r²SCAN gives the (0001) surface plane of Al2SiTe (space group #164) a VBM depth below vacuum of 4.1 eV.
r2SCAN+rVV10 gives a neutral tellurium monovacancy (V_Te) in Sb3Te (space group #63) (Te-rich) a formation energy of 0.9 eV.
r2SCAN+rVV10 gives AgBi3 (space group R-3m) a crystal density of 10.45 g/cm³, an energy relative to competing phases of 128 meV/atom, an atomisation energy per atom of 2.57 eV atom⁻¹ and an electronic DOS g(EF) of 0.47 per eV per atom.
r²SCAN gives In6Se7 (space group #11) an incompressibility of 38 GPa.
r²SCAN predicts that the (114) surface plane of VFe2B4 (space group #71) has an E_surf of 2.6 J m⁻².
r²SCAN predicts that the (100) surface of pyrochlore Y2Ti2O7 (space group Fd-3m) has an E_surf of 1.8 J m⁻².
r²SCAN gives MnNi9Ga2 (space group #123) an average volume per atom of 11 Å³ per atom.
an optimally tuned hybrid (PBE-based) gives HgZn4Te5 (space group #160) a tuned fraction of short-range exact exchange of 30.0 % and a Wannier function spread (tuning orbital) of 5.11 Å².